DFT results

| Crystal | Symmetry | Case | Functional | Remark | Result |
|---|---|---|---|---|---|
| BaGa | I4/mmm | (100) surface, 11.0 Å film | rVV10+SOC | doubtful | density of states within about 0.2 eV of the Fermi level 1.039 states/eV per atom |
| monoclinic manganese beryllium telluride MnBeTe2 | Cm, monoclinic | - | HSE | not the ground state; doubtful: the cell and its end members may not have kept one structure | energy of mixing from BeTe and MnTe in the F-43m structure 37.04 meV/atom |
| orthorhombic potassium lithium bromide KLiBr2 | Cmcm, orthorhombic | - | GGA-PBEsol | - | hole mass (harmonic mean over directions) 1.127 m_e |
| orthorhombic lanthanum cobalt antimonide La4CoSb2 | Cmmm, orthorhombic | - | vdW-DF-cx | - | density of states within about 0.4 eV of the Fermi level 0.681 states/eV per atom |
| CaMg2S3 | Immm | - | HSE | - | theoretical band gap 4.12 eV |
| (101) tetragonal Fe-Ir-Zn compound FeIr4Zn surface | P4/mmm, tetragonal | film thickness 10.5 Å | r²SCAN | not the ground state | density of states within about 0.2 eV of the Fermi level 0.894 states/eV per atom; spin polarisation near the Fermi level -3.45 %; largest spin moment on one atom 3.310 μB |
| cubic Ti-Ni compound Ti5Ni3 | Im-3m, cubic | - | EAM (force field) | - | volume 15.2 Å³/atom |
| BeZnTe2 | Cm | - | r2SCAN+rVV10 | - | theoretical widest gap near the Fermi level 2.302 eV; theoretical gap between filled and empty levels 2.302 eV |
| orthorhombic titanium tantalum nickel silicide TiTaNi2Si2 | Amm2, orthorhombic | - | HSE | - | density of states within about 0.2 eV of the Fermi level 0.408 states/eV per atom |
| nickel gallium antimonide Ni8Ga2Sb | - | (001) slab, thickness ≈ 11 Å, indices referred to the ordered cell, Co substituted for the outermost Ni | GGA-PBEsol | - | net magnetic moment 0.20 μB/atom |
| hexagonal Mn-Ga compound Mn3Ga | P63/mmc, hexagonal | - | GGA-PBEsol | not the ground state | volume 11.3 Å³/atom |
| orthorhombic scandium tin selenide Sc4SnSe3 | Cmmm, orthorhombic | - | HISS | - | density of states within about 0.4 eV of the Fermi level 0.334 states/eV per atom |
| monoclinic Sr-Y-Zn-Ga compound SrYZn2Ga2 | C2/m, monoclinic | tantalum on the strontium site, sublattice concentration 1/4 | BEEF-vdW | - | density of states within about 0.4 eV of the Fermi level 0.377 states/eV per atom |
| cubic K2CsSb | - | selenium on the antimony site, sublattice concentration 1/8 | SevenNet-l3i5 (machine-learned potential) | - | substitution energy -1.12 eV |
| LaMnF5 | C2/c | - | r²SCAN | not the ground state | largest spin moment on one atom 4.381 μB |
| orthorhombic barium gold selenide Ba2AuSe | Cmcm, orthorhombic | - | GGA-PBEsol | - | bulk modulus 32 GPa |
| rhombohedral GaIn5NP4As | R3, rhombohedral | - | GGA-PBEsol | - | formation energy -0.17 eV/atom |
| triclinic Zn4Cd2SeTe5 | P1, triclinic | neutral zinc vacancy defect (site 1 of 4), 24-atom supercell, elemental reference states | r2SCAN+SOC | doubtful: it includes the strain energy of another functional's geometry | formation energy 2.39 eV |
| stannite CdCu2GeSe4 | - | - | LDA | - | formation energy -0.31 eV/atom |
| monoclinic TiSTe | P2/m, monoclinic | nanosheet, 2-layer slab | rVV10 | - | cleavage energy 0.46 J/m2 |
| (100) tetragonal In2CdGeAs4 surface | I-42m, tetragonal | film thickness 9.0 Å | GGA-PBEsol | - | ionization energy 4.79 eV |
| rhombohedral strontium nickel germanide SrNiGe2 | R-3m, rhombohedral | - | LDA | doubtful: it includes the strain energy of another functional's geometry | formation energy -0.57 eV/atom |
| (100) tetragonal gadolinium ruthenium silicide GdRuSi surface | P4/nmm, tetragonal | film thickness 6.3 Å | GGA-PBEsol | - | net magnetic moment 2.37 μB/atom |
| (001) monoclinic barium tungsten oxide BaWO4 surface | P21/m, monoclinic | film thickness 7.3 Å | r²SCAN | - | ionization energy 6.55 eV |
| tetragonal zirconium copper telluride Zr2CuTe4 | I41/amd, tetragonal | zinc on the copper site, sublattice concentration 1/4 | r2SCAN+SOC | - | density of states within about 0.4 eV of the Fermi level 0.477 states/eV per atom |
| Te2As2S | - | antimony on the tellurium site (site 1 of 2) in a sheet, sublattice concentration 1/12 | TM | doubtful | work function 5.11 eV |
| HfNb2TiO8 | Pm | N substituting for O (site 4 of 8), 1 in 16 | r²SCAN | - | density of states within about 0.4 eV of the Fermi level 0.189 states/eV per atom |
| tetragonal magnesium ruthenium arsenide MgRuAs | P4/nmm, tetragonal | neutral ruthenium vacancy defect, 24-atom host supercell | r²SCAN | - | mean outward shift of the defect site's first shell of neighbours -0.059 Å; largest shift of a host atom 0.224 Å |
| (10-10) hexagonal La-Cr-Al compound La2CrAl3 surface | P63/mmc, hexagonal | film thickness 14.8 Å | MACE-MPA-0 (machine-learned potential) | - | surface energy 0.84 J/m2 |
| TaIr2Cu | P4/mmm | Mo substituting for Ta, 1 in 8 | LDA | - | density of states within about 0.4 eV of the Fermi level 0.436 states/eV per atom |
| monoclinic Sn6GeSi9 | Cm, monoclinic | boron on the silicon site (site 8 of 9), sublattice concentration 1/27 | PET-MAD-S 1.6 (machine-learned potential) | - | substitution energy 1.24 eV |
| triclinic palladium selenide Pd5Se | P-1, triclinic | - | MS-B86bl | - | volume 15.1 Å³/atom |